Crystal  Space group  Case  Functional  Remark  Defect formation energy [eV]
Y₅Ir₂Sb  Fmmm  neutral V_Y (3-fold site), 32-atom cell, from the pure elements  BEEF-vdW  doubtful: it includes the strain energy of another functional's geometry  2.46
CaYRh₂  P4/mmm  neutral V_Ca, 32-atom cell, from the pure elements  GGA-PBEsol  -  3.31
Re₄Al₁₁  P-1  neutral Cᵢ, 30-atom cell, Re-rich  r2SCAN+D3(BJ)+SOC  doubtful: it includes the strain energy of another functional's geometry  1.42
CaFeNiSi₂  I-4m2  neutral Si_Fe, 45-atom cell, from the pure elements  r²SCAN  -  0.26
HgZn₂S₂Se  R3m  neutral Zn_Hg, 24-atom cell, from the pure elements  HSE  doubtful: it includes the strain energy of another functional's geometry  -1.49
Ga6P2As3Sb  Pmm2  neutral As vacancy (site 2 of 2), 24-atom cell, from the pure elements  PET-MAD-S 1.6 (machine-learned potential)  -  3.40
Sc₃AsTe₃  P2₁/m  neutral V_Sc (next to 1 As and 5 Te), 28-atom cell, from the pure elements  r2SCAN+D3(BJ)  -  5.59
MgRh₃B  Amm2  neutral V_Mg, 30-atom cell, from the pure elements  r2SCAN+SOC  doubtful: it includes the strain energy of another functional's geometry  2.31
Ir₃Rh  C2/m  neutral V_Ir (site 2 of 3), 32-atom cell, Ir-rich  GGA-PBEsol  -  1.96
TiWN₂  P3m1  neutral V_N (next to 4 Ti), 32-atom cell, from the pure elements  r²SCAN  -  3.47
HfTiO4  Pnc2  neutral O vacancy (next to 1 Hf and 2 Ti), 24-atom cell, from the pure elements  MS1  doubtful: it includes the strain energy of another functional's geometry  6.22
Pd₃Se₄  R-3m  neutral V_Se (site 2 of 2), 28-atom cell, Pd-rich  r²SCAN  doubtful: it includes the strain energy of another functional's geometry  0.48
Nb₄ZnAlC₂  P-6m2  neutral V_Nb (site 1 of 2), 32-atom cell, from the pure elements  GGA-PBEsol  -  4.25
ordered InAs₀.₄Sb₀.₆  C2/m  neutral V_In (site 3 of 3), 30-atom cell, from the pure elements  PET-OMat-S (machine-learned potential)  -  0.37
Au₂AgZn  P4/mmm  neutral Au_Zn, 32-atom cell, from the pure elements  HSE  doubtful: it includes the strain energy of another functional's geometry  0.70
SrAg₆Zn₆  C2/m  neutral V_Ag (site 1 of 3), 26-atom cell, from the pure elements  MACE-MPA-0 (machine-learned potential)  -  0.68
Sc₃PdCu₈  P3m1  neutral Pd_Sc (next to 12 Cu and 4 Sc), 36-atom cell, from the pure elements  HSE  doubtful: it includes the strain energy of another functional's geometry  -0.97
ordered In₀.₈Ga₀.₂N  Imm2  neutral V_N (next to 4 In), 30-atom cell, from the pure elements  GAM  doubtful: it includes the strain energy of another functional's geometry  0.87
Mg2HgZnTe4  Pm  neutral Te vacancy (next to 1 Hg and 3 Mg), 32-atom cell, from the pure elements  r²SCAN  -  2.24
CoAl₂  P4/mmm  neutral Alᵢ, 24-atom cell, Al-rich  r2SCAN+rVV10  -  1.18
Zr₂NiAu₃Al₂  P3m1  neutral Cᵢ, 32-atom cell, from the pure elements  GGA-PBEsol  -  0.70
HfTa3C4  Cmmm  neutral Ta-on-Hf antisite, 32-atom cell, from the pure elements  optB88-vdW  doubtful: it includes the strain energy of another functional's geometry  0.92
TiRh₄Zn₂Ge  P4/mmm  neutral V_Zn (site 1 of 2), 32-atom cell, from the pure elements  N12  doubtful: it includes the strain energy of another functional's geometry  1.17
Fe₂ZnAl  P4/mmm  neutral Zn_Fe, 32-atom cell, from the pure elements  r²SCAN  -  0.33
ordered GeS₀.₂₅Se₀.₇₅  Pm  neutral Seᵢ, 32-atom cell, from the pure elements  r2SCAN+rVV10  -  1.41
CaInCl₃  Cmcm  neutral Hᵢ, 30-atom cell, from the pure elements  DFT-LDA  doubtful: it includes the strain energy of another functional's geometry  1.29
Cs₂AuBr₇  I4/mmm  neutral Auᵢ, 30-atom cell, from the pure elements  PET-OMat-S (machine-learned potential)  doubtful: the cell, or its vacuum, may be too small for this result  0.51
Sn3BiTe4  R-3m  neutral Sn interstitial, 32-atom cell, from the pure elements  SevenNet-0 (machine-learned potential)  -  1.18
CaRuBi₂O₈  P2/m  neutral V_Bi, 24-atom cell, from the pure elements  MACE-MPA-0 (machine-learned potential)  doubtful  5.73
Zr₃SnTe₈  P6₃mc  neutral Snᵢ, 24-atom cell, from the pure elements  DFT-LDA  doubtful: it includes the strain energy of another functional's geometry  -1.23
Ba₂OsInO₆  Fm-3m  neutral V_O, 40-atom cell, from the pure elements  GGA-PBEsol  not the ground state  4.15
HfW2TiO8  Imm2  neutral W vacancy (site 1 of 2), 36-atom cell, from the pure elements  r²SCAN  -  -0.46